* SrIn2GeO6 (P-1, #2): r2SCAN formation energy -2.1 eV per atom
* Fe4Al3 (I4/mmm, #139): r2SCAN formation energy -0.2 eV per atom
* CaHg2O3 (P-1): r2SCAN formation energy -1.4 eV per atom
* (C4H4N2)(As4O6)2 (C2/m, #12): HSE06+D3 formation energy -0.8 eV per atom
* Cu2GeO5 (C2/c, #15): r2SCAN formation energy -1.0 eV per atom
* Ni3Ga3Sn4 (Im-3m, #229): r2SCAN formation energy 0.0 eV per atom
* Hf2SnW2Se10 (P312, #149), spin-restricted: r2SCAN+rVV10 formation energy -0.9 eV per atom
* LaBiPdS5 (P21/c): r2SCAN+rVV10 formation energy -1.0 eV per atom